{"formula": "Ag2ZnGeS3Te", "sg": "Cm", "xc": "DFT (r2SCAN)", "enthalpy of formation [eV per atom]": -0.4}
{"formula": "Mg2Cd3S3Se2", "sg": "R3m", "case": "+3% biaxial strain in the (0001) plane, other dimensions held", "xc": "DFT (r2SCAN)", "lowest zone-center optical phonon frequency (negative if imaginary) [cm^-1]": 30.12}
{"formula": "Zr2GaP", "sg": "Cmcm, orthorhombic", "xc": "hybrid DFT (HSE06)", "lowest zone-center optical phonon frequency (negative if imaginary) [cm^-1]": 75.97}
{"formula": "MgAgSeSO6", "sg": "Cm, monoclinic", "xc": "r2SCAN+D3(BJ)", "remark": "doubtful: the cell and its end members may not have kept one structure", "energy of mixing ΔE_mix (reference states: MgAgSe2O6 and MgAgS2O6, both in space group C2/m) [meV per atom]": 38.23}